Calculated properties

compound & symmetry & case & method & result \\
\hline
Pr3Pt8Ga3 & Immm & - & r²SCAN & E_form -0.90 eV/atom \\
AlCZr3 & Cmcm, #63 & (0 1 1)-oriented surface & r²SCAN & WF 3.58 eV \\
Ca6MnO8Zn & P4/mmm, #123 & - & r2SCAN+U & V/N 12.9 A^3/atom \\
As2CaO8Zr & I-4m2, #119 & - & r²SCAN & ρ_calc 4.58 g cm⁻³; energy relative to the most stable decomposition products 9 meV per atom; energy of cohesion 5.40 eV/atom \\